Calculations on the aqueous cleavage of the Si-N bond of Si(NH2)3-N(SiH3)2 (a cluster model of silicon nitride) by water (helped by H2SO4) (3 further explicit waters, etchant at 1 mol/L, its parts already together, associative path) with PBE0-D3(BJ)/SMD//B3LYP-D4 (remark: this method missed its lab check; the change with temperature is unreliable; probably overstates the barrier, as another protonated group would leave first; ωB97M-V's Si-N barriers are far below those from measured etch rates) yield a log10 of the pseudo-first-order Eyring rate constant per bond in s⁻¹ at 80 °C and 1 mol/L preassociated etchant of 0.6 and a log10 of the pseudo-first-order Eyring rate constant per bond in s⁻¹ at 160 °C and 1 mol/L preassociated etchant of 2.9.
With ωB97M-V/C-PCM//B3LYP-D4, we obtain for the aqueous oxidation of the Si-Ge bond of Si(GeH3)2(OH)-GeH3 (a cluster model of SiGe) by HO2⁻ (3 further explicit waters, etchant at 1 mol/L, multistep oxidation) (remark: this method missed its lab check; the change with temperature is unreliable; ωB97M-V's barriers for Ge and SiGe are far above those from measured etch rates) a common logarithm of the transition-state theory (TST) rate per bond per second in 1 molar etchant at 80 °C of 7.7.
Calculations on the aqueous cleavage of the Si-F bond of Si(OSiH3)2(OH)-F (a cluster model of fluorinated SiO2) by OH⁻ (3 extra explicit H2O, [etchant] = 1 M, associative pathway) with PBE0-D3(BJ)/SMD//B3LYP-D4 (remark: this method missed its lab check; the change with temperature is unreliable) yield a common logarithm of the transition-state theory (TST) rate per bond per second in 1 molar etchant at 80 °C of 3.0.
Calculations on water-induced Si–H bond rupture in Si(GeH$_{3}$)(SiH$_{3}$)(OH)–H, a cluster model for SiGe, in aqueous solution (+3 explicit H2O, pure H2O, direct, no adduct) with ωB97M-V/C-PCM//B3LYP-D4 (remark: this method missed its lab check; the change with temperature is unreliable) yield a log10 k (Eyring, per bond, k in s⁻¹, 80 °C, pure water) of -6.1 and a log10 k (Eyring, per bond, k in s⁻¹, 160 °C, pure water) of -4.2.
Calculations on the aqueous cleavage of the Si-Si bond of SiF-Si under the dimer of a nine-atom cage cut from Si(100) and capped with H (a cluster model of silicon) by water (+3 explicit H2O, pure H2O, direct, no adduct) with r²SCAN-D4/SMD//B3LYP-D4 (remark: this method missed its lab check; the change with temperature is unreliable; a structure keeps a stray imaginary mode; the vibrations don't confirm a saddle; a lower path may exist) yield a log10 k (Eyring, per bond, k in s⁻¹, 80 °C, pure water) of -2.0 and a log10 k (Eyring, per bond, k in s⁻¹, 160 °C, pure water) of -0.8.
With r²SCAN-D4/SMD//B3LYP-D4, we obtain for the aqueous cleavage of the Si-H bond of Si(SiH3)F2-H (a cluster model of silicon) by water (3 further explicit waters, in pure water, associative path) (remark: this method missed its lab check; the change with temperature is unreliable) a log10 k (Eyring, per bond, k in s⁻¹, 80 °C, pure water) of 5.8 and a log10 k (Eyring, per bond, k in s⁻¹, 160 °C, pure water) of 5.7.
Calculations on the aqueous Sn(OH)$_{3}$-OSn(OH)$_{3}$ + HF + H$_{3}$O⁺ reaction (Sn–O cleavage, SnO$_{2}$ cluster model) (via initial addition of the incoming ligand to the metal, 1 M etchant as a preformed complex, 3 added explicit waters) with PBE0-D3(BJ)/SMD//B3LYP-D4 (remark: this method missed its lab check; the change with temperature is unreliable; the metal has fewer neighbors than in many solids, so may react far more easily than its film; the metal may hold too few waters; ωB97M-V's barriers on metals are below measured ones; forms with a further bridge, which can be much lower, were left out) yield a log10 of the pseudo-first-order Eyring rate constant per bond in s⁻¹ at 80 °C and 1 mol/L preassociated etchant of 6.7.
Calculations on the aqueous oxidation of the Ge-H bond of GeH(GeH3)2-H (a cluster model of germanium) by H2O2 with HCl (one-step oxidation by 1 molar preassociated etchant with 3 added explicit waters) with r²SCAN-D4/SMD//B3LYP-D4 (remark: this method missed its lab check; the change with temperature is unreliable; B3LYP-D4 and ωB97M-V disagree, so the saddle may be misplaced; ωB97M-V's barriers for Ge and SiGe are far above those from measured etch rates) yield a log10 of the pseudo-first-order Eyring rate constant per bond in s⁻¹ at 80 °C and 1 mol/L preassociated etchant of 0.5.